Crystal  Symmetry  System  Theory  Remark  Surface energy [J/m^2]
C4 Hf3 Sc1 (100) surface  #221  -  DFT (r2SCAN)  -  1.82
LiAgGe2Cl6  Pa-3  (110) surface  DFT (r2SCAN)  perhaps lowered by a distortion  0.16
Ge1 Si1 Zr1 (130) surface  #63  -  DFT (r2SCAN)  -  1.43
Al1 Co2 Si2 (10-10) surface  #164  spin polarisation off  DFT (r2SCAN)  -  1.94
indium antimonide (InSb)  #55  (201) face  r2SCAN+rVV10  -  0.50
Ge1 Pb1 Se2 (21-34) surface  #160  -  r2SCAN+rVV10  -  0.40
I4 In3 Sc3 Te4 (10-11) surface  #160  -  r2SCAN+rVV10  -  0.30
Mn1 O6 Sr2 W1 (010) surface  #14  -  DFT (r2SCAN)  -  0.99
C2 Ti1 V1 (010) surface  #59  -  DFT (r2SCAN)  -  1.48
ordered Mg0.5Zn0.5Br2 (010) surface  #14  -  DFT (r2SCAN)  -  0.07
Ba2 Ge2 Te5 (010) surface  #33  -  r2SCAN+rVV10  -  0.46
Na2YScSeS3  R3m  (01-18) surface  DFT (r2SCAN)  -  0.48
Zn2GeSiN4  I-4  (112) surface  DFT (r2SCAN)  may be polar  2.67
Au2 Cs1 (114) surface  #71  -  r2SCAN+rVV10  -  0.50
B5 F4 H20 P5 (111) surface  #1  -  DFT (r2SCAN)  may be polar  0.38
Ge1 I1 Sb1 Sn4 (012) surface  #22  -  DFT (r2SCAN)  -  0.27
cubic perovskite barium ruthenate (111) surface  -  -  DFT (r2SCAN)  -  1.23
(NH4)4NbW3O12  I-4m2  (100) surface  DFT (r2SCAN)  -  0.75
Ga1 Hg2 Mg5 (112) surface  #140  -  DFT (r2SCAN)  -  0.70
Co1 Ru3 Sb9 Te3 (10-11) surface  #148  spin polarisation off  DFT (r2SCAN)  may be polar  0.78
Bi5 Mo1 O18 Ti3 Y1 (1-10) surface  #1  -  DFT (r2SCAN)  -  0.89
Ba2CdAs2  Pm  (10-1) surface  DFT (r2SCAN)  perhaps lowered by a distortion  0.63
C2 Cr1 Mo1 (20-21) surface  #187  spin polarisation off  DFT (r2SCAN)  -  3.26
Tl2Sb2O(PO4)2  Cm  (010) surface  DFT (r2SCAN)  -  0.21
SnSe  P63mc  (20-21) surface  DFT (r2SCAN)  perhaps lowered by a distortion  0.15
RhSn  P-62m  (10-10) surface  DFT (PBEsol)  -  1.53
L12 Cu3Zn (100) surface  -  -  DFT (r2SCAN)  -  1.62
Mg1 Ni2 O8 V2 (131) surface  #64  -  DFT (r2SCAN)  -  1.08
Ba1 La1 N3 Nb2 O3 (100) surface  #26  -  DFT (r2SCAN)  -  1.07
Mo6IrGe  Pm-3  (100) surface  DFT (r2SCAN)  -  2.66
Cu2 Li5 Si2 (0001) surface  #164  -  DFT (r2SCAN)  -  0.43
Ir1 La1 Sb3 (211) surface  #57  -  DFT (r2SCAN)  -  0.83